Crystal & Symmetry & Case & experimental value & Functional & Remark & Result \\
\hline
CuNbO$_3$ & P2$_1$/c, no. 14 & - & - & DFT (PBEsol) & - & extinction coefficient at 193 nm 1.473 \\
K$_2$CuAgHf$_2$S$_6$ & Amm2, no. 38 & - & - & SCAN & doubtful: it includes the strain energy of another functional's geometry & energy of formation -1.41 eV per atom \\
lithium stannate & Cmc2$_1$, no. 36 & - & - & MACE-MPA-0 (machine-learned potential) & - & shear modulus (Hill average) 27.14 GPa; Young's modulus (Hill average) 69.81 GPa; Poisson's ratio (Hill average) 0.286; longitudinal speed of sound in a polycrystal 4.749 km/s; transverse speed of sound in a polycrystal 2.599 km/s; elastic Debye temperature 372.4 K \\
ordered Hf$_{0.5}$Zr$_{0.5}$NiSi$_2$ & P4mm, no. 99 & at 6 GPa & - & DFT (PBEsol) & - & volume 14.1 Å³ per atom \\
KVBr6 & F-43m & - & - & DFT (r2SCAN) & - & median energy of the optical transitions 1.290 eV \\
Mg$_3$Pd$_4$Ga$_2$ & P$\bar{3}$m1, no. 164 & -1.2% biaxial strain in the (0001) plane & - & HSE12 & - & calculated band gap 0.00 eV \\
α-carbon monoxide & - & -3.6% uniaxial strain along [001] & - & HSE06+D3 & doubtful: two programs disagree under rev-vdW-DF2 & shortest distance from O to its first shell of neighbours 1.131 Å; longest distance from O to its first shell of neighbours 1.131 Å; mean transverse strain 1.813 % \\
InGa$_3$As$_3$Bi & R3m, no. 160 & - & - & DFT (r2SCAN) & - & density of states within about 0.2 eV of the Fermi level 0.139 states/eV per atom \\
Cr2NiAu & P4/mmm & - & - & DFT (PBEsol) & - & net moment 0.00 μB per atom \\
Ba$_3$TiAl$_2$O$_9$ & P$\bar{3}$m1, no. 164 & - & - & DFT (PBEsol) & - & volume 12.1 Å³ per atom \\
V2CoNiSi2 & P-4m2 & -1% biaxial strain in the (001) plane & - & optB88-vdW & doubtful & spin polarisation near the Fermi level 35.76 % \\
CoCuP & F$\bar{4}$3m, no. 216 & on the lattice of CoCuAs & - & WC & - & calculated band gap 0.00 eV \\
zinc selenide & P6$_3$mc, no. 186 & -2.4% uniaxial strain along [11-20] & unstrained ZnSe (cubic, F-43m): band gap 2.67 eV (300 K) & hybrid DFT (HSE06) & - & calculated band gap 2.43 eV \\
rutile tin dioxide & P4$_2$/mnm, no. 136 & -0.75% biaxial strain in the (100) plane & unstrained SnO2 (cassiterite, P42/mnm): density 6.9 g/cm³ (specific gravity); unstrained SnO2 (rutile, P42/mnm): a = 4.737, c = 3.186 Å (low temperature) & hybrid DFT (HSE06) & - & lattice constant c 3.169 Å; density 6.959 g/cm³; mean distance to the nearest neighbour 2.055 Å; shortest distance from O to its first shell of neighbours 2.055 Å; longest distance from O to its first shell of neighbours 2.061 Å; strain normal to the (100) plane 0.950 % \\
Cd$_4$Be$_3$S$_6$Se & R3m, no. 160 & - & - & DFT (r2SCAN) & - & volume 20.9 Å³ per atom \\
CoNi$_5$O$_8$ & F$\bar{4}$3m, no. 216 & +1% biaxial strain in the (111) plane & - & DFT (r2SCAN) & doubtful: the cells may be in different spin or electronic states, so their differences needn't come from the stated change & net moment 0.71 μB per atom \\
ZrCr$_2$MnO$_8$ & Cm, no. 8 & - & - & DFT (r2SCAN) & doubtful: the gap is so narrow that the bands may be inverted & mean electron mass 2.40 electron masses \\
Ba$_2$UCrO$_6$ & P4/mmm, no. 123 & P4/mmm order with 67% unlike pairs & - & hybrid DFT (HSE06) & doubtful: it includes the strain energy of another functional's geometry & energy relative to the Fm-3m order 68.90 meV/atom \\
CoNi$_7$ & Fm$\bar{3}$m, no. 225 & - & - & MEAM (force field) & - & volume 11.0 Å³ per atom \\
ordered PbSnS$_{0.5}$Te$_{1.5}$ & P4/mmm, no. 123 & - & - & DFT (PBEsol) & - & elastic constant C44 15.30 GPa; Poisson's ratio (Hill average) 0.255; longitudinal speed of sound in a polycrystal 3.444 km/s; transverse speed of sound in a polycrystal 1.976 km/s; elastic Debye temperature 209.3 K \\
Cd4HgTe2Se3 & Cm & +3% biaxial strain in the (100) plane & - & DFT (PBEsol) & - & volume 31.7 Å³ per atom \\
LaAgIn$_5$ & P4/mmm, no. 123 & -2.25% biaxial strain in the (001) plane, other dimensions held & - & hybrid DFT (HSE06) & - & calculated band gap 0.00 eV \\
Pt$_2$NiZn & Pmmm, no. 47 & no spin & - & r2SCAN-L & - & volume 13.9 Å³ per atom \\
BaMgAg & P4/nmm, no. 129 & - & - & WC & - & lowest optical phonon at the zone centre (negative if imaginary) 57.23 cm⁻¹ \\